Calculated properties

## Ca1 Co1 Ru1 Si2 in I-4m2
r²SCAN results
formation energy: -0.7 eV per atom

## Co2 Fe1 Ti1 in P4/mmm, (100) surface
r²SCAN results
surface energy σ: 2.4 J/m^2